## tetragonal Y₂CoAl₄Si₂ (I4/mmm)
DFT (r2SCAN) results
ΔE_f: -0.64 eV atom⁻¹

## monoclinic Ag₅Al₇ (Pm)
DFT (r2SCAN) results
hyperbolic bandwidth: 0.00 eV
average interband ε₂ between 800 and 2500 nm: 64

## rhombohedral TiCo₃ (R3̄m)
DFT (r2SCAN) results
g(E_F): 0.80 per eV per atom

## chalcopyrite AgAlS₂
r2SCAN shifted to the HSE06 gap results
RI (long-wavelength limit): 2.27
ion-clamped dielectric constant: 5.13
n(589 nm): 2.36
static electronic birefringence: 0.058
optical anisotropy Δn (589 nm): 0.064
Abbe number (ν_d): 19
expt.: refractive index 2.3 (chalcopyrite)

## monoclinic Ag₂Ni₂RhO₆ (C2/m)
r2SCAN+U results
V_zz at the Rh nucleus: 4.14 ×10²¹ V/m²
EFG asymmetry (Rh): 0.75

## tetragonal Fe₂TiSi (P4/mmm)
DFT (r2SCAN) results
solar absorptivity of the opaque material: 47 %
visible transmittance T_vis at a film thickness of 10 nm: 15 %
hyperbolic bandwidth: 0.00 eV
average interband ε₂ between 800 and 2500 nm: 15

## Fe2Ni8Pd (C2/m)
DFT (r2SCAN) results
volume per atom: 11.2 Å³/atom

## orthorhombic K₄BaSi₃O₉ (Ama2)
DFT (r2SCAN) results
distance between the nearest silicon and oxygen atoms: 1.59 Å
distance between the nearest barium and oxygen atoms: 2.54 Å
distance between the nearest potassium and oxygen atoms: 2.63 Å

## orthorhombic ScRhIrZn (Pmmm)
DFT (r2SCAN) results
ΔE_f: -0.76 eV atom⁻¹

## monoclinic Pd₂Au₃Sn₈ (P2/m)
DFT (r2SCAN) results
electron occupation of the 5p subshell per tin atom: 2.5
band center ε_5p − E_F of occupied Sn states: -3.01 eV

## tetragonal B₅H₉ (I4mm)
r2SCAN+rVV10 results
⟨V_Bader⟩(B): 6.4 Å3
⟨V_Bader⟩(H): 10.6 Å3

## tetragonal Hf₂TiInB (P4/mmm)
DFT (r2SCAN) results
V_zz at the Hf nucleus: -58.6 ×10²¹ V/m²
EFG asymmetry (Hf): 0.02
absolute value of eQV_zz/h at the hafnium nucleus: 4776 MHz
highest NQR transition frequency for Hf: 1023 MHz
V_zz at the Ti nucleus: -12.7 ×10²¹ V/m²
EFG asymmetry (Ti): 0.00

## hexagonal Ti₆MoGa (P6̄m2)
DFT (r2SCAN) results
imaginary part of the interband dielectric function at 3 eV: 18
imaginary part of the interband dielectric function at 5 eV: 7.6

## Ni5GaSi (P4/mmm)
DFT (r2SCAN) results
unscreened Drude plasma frequency ħω_p: 4.07 eV
smallest principal value of unscreened ħω_p: 3.76 eV
lowest plasmon energy: 17.28 eV
Q_LSP (−ε′/ε″) at 633 nm: 0.68
solar absorptivity of the opaque material: 35 %
visible transmittance T_vis at a film thickness of 10 nm: 27 %

## orthorhombic PrPd₂Si (Pnma)
DFT (r2SCAN) results
V_zz at the Pd nucleus: -7.75 ×10²¹ V/m²
EFG asymmetry (Pd): 0.88
absolute value of eQV_zz/h at the palladium nucleus: 124 MHz
highest NQR transition frequency for Pd: 33.3 MHz
V_zz at the Si nucleus: 1.90 ×10²¹ V/m²
EFG asymmetry (Si): 0.94

## trigonal EuBr₂·6H₂O (P321)
r2SCAN+rVV10 results
volume per atom: 11.1 Å³/atom